crystal	symmetry	theory	formation energy [eV/atom]
BaSnF4	#63	r²SCAN	-3.2
PtHI	Ama2	r²SCAN+rVV10	-0.1
KCeAgTe4	#59	r²SCAN+rVV10	-1.0
Na3Er2TmO6	#12	r²SCAN	-3.1
Sc4Mg3Cu	#123	r²SCAN	-0.1
CsYbCoO3	Cmcm	r²SCAN+U	-2.2
CeCr4S8	#166	r²SCAN	-1.2
ordered Sn0.5Ge0.5S	#25	r²SCAN	-0.3
U4Re7Si6	Im-3m	r²SCAN	-0.5
FePt12Cu3	#123	r²SCAN	-0.2
ReSbOF10	#65	r²SCAN+rVV10	-2.4
Ga2GeBr8	#12	r²SCAN+rVV10	-0.8
Mg5Ga3	#69	r²SCAN	-0.1
BaPd5P2	Immm	r²SCAN	-0.7
C5H3N3OS	#15	r²SCAN+rVV10	0.1
CrSeS	#187	r²SCAN+rVV10	-0.6